Q: What does HSE12 give for the hexagonal MgFe2 (10-10) surface in No. 194 (12.4 Å film)?
A: The electronic density of states near the Fermi level (within about 0.2 eV) is 0.286 states/eV per atom, the electron spin polarization in an energy window around E_F is 3.41 % and the highest spin moment of any atom is 3.206 μ_B.

Q: What does DFT (LDA) give for the (10-10) surface of PdNiIn3 in P-3m1 (3.8 Å film) (remark: doubtful)?
A: The electronic density of states near the Fermi level (within about 0.2 eV) is 0.768 states/eV per atom.

Q: What does optB88-vdW give for a (100)-oriented slab of TiPd (about 11 Å thick)?
A: The electronic density of states near the Fermi level (within about 0.2 eV) is 1.411 states/eV per atom.

Task: estimate the HSE12s result for the tetragonal Mg3TaPd4 (1 1 0) surface in No. 123 (10.3 Å film) (remark: doubtful).
Answer: electronic density of states near the Fermi level (within about 0.2 eV) 0.388 states/eV per atom

Task: estimate the DFT-HSE06 result for the tetragonal MgLaPd2Al (1 0 0) surface in No. 129 (6.4 Å film).
Answer: electronic density of states near the Fermi level (within about 0.2 eV) 0.506 states/eV per atom

Q: What does MVS give for the monoclinic PdAu4In (1 0 0) surface in No. 12 (8.7 Å film) (remark: doubtful)?
A: The electronic density of states near the Fermi level (within about 0.2 eV) is 0.522 states/eV per atom.

Q: What does DFT-r2SCAN give for the monoclinic Rh3Cu7 (1 1 0) surface in No. 12 (10.5 Å film)?
A: The electronic density of states near the Fermi level (within about 0.2 eV) is 0.962 states/eV per atom.

Task: estimate the DFT-PBEsol result for the (100) surface of Zr4RhGa in I422 (6.6 Å film).
Answer: electronic density of states near the Fermi level (within about 0.2 eV) 0.968 states/eV per atom

Task: estimate the DFT-HSE06 result for the monoclinic WTaAs3 (1 0 0) surface in No. 12 (16.6 Å film).
Answer: electronic density of states near the Fermi level (within about 0.2 eV) 0.350 states/eV per atom

Task: estimate the r²SCAN+rVV10 result for the hexagonal Mg3Rh2NiIn3 (10-10) surface in No. 189 (13.1 Å film) (remark: doubtful).
Answer: electronic density of states near the Fermi level (within about 0.2 eV) 0.459 states/eV per atom

Q: What does DFT-r2SCAN give for the (101) surface of Zr5AlPb2 in I4/mcm (7.4 Å film)?
A: The electronic density of states near the Fermi level (within about 0.2 eV) is 0.958 states/eV per atom.

Q: What does r²SCAN+SOC give for tetragonal Ir4Rh5 in No. 139?
A: The electronic density of states near the Fermi level (within about 0.2 eV) is 0.994 states/eV per atom.

Task: estimate the vdW-DF-cx result for WCo2Ni in I-4m2.
Answer: electronic density of states near the Fermi level (within about 0.2 eV) 1.179 states/eV per atom, average Fermi velocity 1.803 10⁵ m/s, electron spin polarization in an energy window around E_F -43.00 % and highest spin moment of any atom 0.579 μ_B

Q: What does DFT-PBEsol give for the (110) surface of Zr4TiIn5 in P4/mmm (8.7 Å film)?
A: The electronic density of states near the Fermi level (within about 0.2 eV) is 1.034 states/eV per atom.

Task: estimate the r²SCAN+rVV10 result for cubic FeSi2 in No. 225.
Answer: electronic density of states near the Fermi level (within about 0.2 eV) 0.838 states/eV per atom and average Fermi velocity 4.330 10⁵ m/s

Q: What does DFT-PBEsol give for the tetragonal Nb2W (0 0 1) surface in No. 139 (19.4 Å film)?
A: The electronic density of states near the Fermi level (within about 0.2 eV) is 1.054 states/eV per atom.

Q: What does BEEF-vdW give for tetragonal RhAuIn4 in No. 123?
A: The electronic density of states near the Fermi level (within about 0.2 eV) is 0.459 states/eV per atom.

Task: estimate the DFT-r2SCAN result for the cubic NbW2Mo (1 1 0) surface in No. 225 (11.2 Å film).
Answer: electronic density of states near the Fermi level (within about 0.2 eV) 0.655 states/eV per atom

Task: estimate the DFT-PBEsol result for cubic NaReF6 in No. 225.
Answer: electronic density of states near the Fermi level (within about 0.2 eV) 0.968 states/eV per atom, electron spin polarization in an energy window around E_F 100 %, Hill-averaged shear modulus G_H 8.37 GPa, polycrystalline Young's modulus (Hill) 22.22 GPa, elastic stiffness c11 52.22 GPa and elastic stiffness c12 6.14 GPa

Q: What does r²SCAN+SOC give for the (10-11) surface of Ir4Rh in R-3m (4.7 Å film)?
A: The electronic density of states near the Fermi level (within about 0.2 eV) is 1.315 states/eV per atom.

Q: What does HISS give for La3RhNi2Sn3 in P-62m?
A: The electronic density of states near the Fermi level (within about 0.2 eV) is 0.271 states/eV per atom.

Task: estimate the r²SCAN+rVV10 result for orthorhombic GaAlNAs in No. 17.
Answer: electronic density of states near the Fermi level (within about 0.2 eV) 0.147 states/eV per atom

Task: estimate the rev-vdW-DF2 result for a (100)-oriented slab of Y4ScSb5 (about 14 Å thick ({310} on the underlying cubic axes)).
Answer: electronic density of states near the Fermi level (within about 0.2 eV) 0.174 states/eV per atom

Task: estimate the DFT-r2SCAN result for the trigonal Au5CuSn6 (10-10) surface in No. 162 (12.9 Å film).
Answer: electronic density of states near the Fermi level (within about 0.2 eV) 0.397 states/eV per atom

Q: What does r²SCAN+rVV10 give for the tetragonal LaCoNiP2 (1 0 0) surface in No. 119 (5.7 Å film)?
A: The electronic density of states near the Fermi level (within about 0.2 eV) is 0.425 states/eV per atom and the electron spin polarization in an energy window around E_F is -8.84 %.

Q: What does MS-PBEl give for the hexagonal Sc3Ru2PdIn3 (10-10) surface in No. 189 (19.8 Å film)?
A: The electronic density of states near the Fermi level (within about 0.2 eV) is 0.702 states/eV per atom.

Q: What does DFT-r2SCAN give for the (10-10) surface of Ta2Mo2CN in P-3m1 (13.4 Å film)?
A: The electronic density of states near the Fermi level (within about 0.2 eV) is 0.655 states/eV per atom.

Q: What does DFT-HSE06 give for the (100) surface of SrIn5 in Cmmm (4.7 Å film) (remark: doubtful)?
A: The electronic density of states near the Fermi level (within about 0.2 eV) is 0.511 states/eV per atom.

Task: estimate the DFT-r2SCAN result for tetragonal NbFeNi2 in No. 139.
Answer: electronic density of states near the Fermi level (within about 0.2 eV) 0.603 states/eV per atom, average Fermi velocity 3.525 10⁵ m/s, electron spin polarization in an energy window around E_F -49.55 % and highest spin moment of any atom 2.350 μ_B

Q: What does mBEEF give for the orthorhombic Sc5HfZn6 (0 1 0) surface in No. 65 (14.0 Å film)?
A: The electronic density of states near the Fermi level (within about 0.2 eV) is 1.036 states/eV per atom.

Q: What does DFT-PBEsol give for the monoclinic VMo2 (0 1 0) surface in No. 11 (10.9 Å film)?
A: The electronic density of states near the Fermi level (within about 0.2 eV) is 0.872 states/eV per atom.

Q: What does DFT-HSE06 give for a (001)-oriented slab of Mg5TiIr6 (about 13 Å thick ({110} on the underlying cubic axes), with In for the outermost Mg)?
A: The electronic density of states near the Fermi level (within about 0.2 eV) is 0.324 states/eV per atom.